{"compound": "Ba4Ge3S9Cl2", "space_group": "P6_3", "method": "r2SCANh", "formation energy [eV/atom]": -1.6}